Simulation summary

SiO2 film on the Si(111) substrate, Si atom (bonded to 4 Si at 2.34 to 2.37 Å; 1.5 Å into the Si from the interface) in a stack by r²SCAN ΔSCF on HSE06 geometries (remark: atoms' shifts narrowly missed their lab check; one small model of the interface; the frozen core made Si's shifts 12% too large in test molecules) -> Si 2p BE shift (reference: mean Si⁰ peak position inside the Si layer) -0.22 eV
silicon (Si), (C_Si + Pt_Si) complex, charge 0, atom: Si with 3 Si at 2.36 to 2.39 Å and 1 Pt at 2.38 Å, 2.4 Å from the defect by PBEsol ΔSCF on r²SCAN geometries (remark: such values missed their lab check; one k-point can split like atoms by about 0.3 eV; the frozen core may make Si's shifts 10 to 20% too large; less sure, as charge may have moved towards the hole) -> Si 2p core-level shift relative to the perfect crystal 0.26 eV